crystal	space group	case	theory	band-edge margin for H₂ production at pH 7 with the DD-RSH-CAM functional [eV]	VBM depth below the O₂/H₂O level at pH 7 (DD-RSH-CAM) [eV]	limiting driving force for water splitting at pH 7 (DD-RSH-CAM) [eV]
CsSi	C2/c	(100) surface, against: water	band alignment in DD-RSH-CAM (as a correction to r2SCAN+rVV10)	3.97	-2.67	-2.67